DFT results

| Crystal | Symmetry | System | Method | Density of states within about 0.2 eV of the Fermi level [states/eV per atom] |
|---|---|---|---|---|
| Nb-Ir-Pt compound Nb₃IrPt₂ | P4/mmm | (110) facet, 4.0 Å thick film | PBEsol | 1.169 |
| Ti-Cu-Ga compound Ti₆CuGa₂ | P-62m | (10-10) facet, 6.3 Å thick film | r2SCAN | 1.315 |